Q: What does LAK with a full core hole on r2SCAN geometries give for an O atom (neighbours Ga at 1.85 Å (which has 4 O), Zn at 1.91 Å (4 O), In at 2.16 Å (5 O); 1.68 Å from the defect) at an O vacancy (charge +2; the missing O was bonded to 1 In, 1 Ga and 2 Zn; nearest metals Zn at 1.9 Å, Ga at 2.0 Å, Zn at 2.4 Å, In at 2.5 Å and Ga at 3.2 Å) in amorphous InGaZnO4 (1 eV broadening, energy scale calibrated to ZnO's measured peak) (remark: not checked against measurements; a learned potential made the glass)?
A: The O K-edge absorption cross section at the 1st of 3 peaks is 1.21 Mb, the oxygen K-edge photoabsorption cross section at peak 2 of 3 is 0.62 Mb and the O K-edge XANES peak cross-section (peak 3 of 3) is 0.51 Mb.

Task: estimate the transition-state theory with Eckart tunneling on CCSD(T)//ωB97X-D3(BJ) result for the gas-phase oxidative-addition pathway from PtCl2(CO)2 + SiHCl3 to PtH(SiCl3)Cl2(CO)2 (remark: the same calculation in ωB97M-V missed its lab check on rates; may be far slower at low pressure; its basis overbinds saddles with such heavy atoms, so the barrier is probably too low).
Answer: log₁₀ of the second-order rate constant (cm³ molecule⁻¹ s⁻¹) in the infinite-pressure limit at 100 °C -30.1, log₁₀ of the second-order rate constant (cm³ molecule⁻¹ s⁻¹) in the infinite-pressure limit at 200 °C -26.9, log₁₀ of the second-order rate constant (cm³ molecule⁻¹ s⁻¹) in the infinite-pressure limit at 300 °C -24.7 and log₁₀ of the second-order rate constant (cm³ molecule⁻¹ s⁻¹) in the infinite-pressure limit at 400 °C -23.3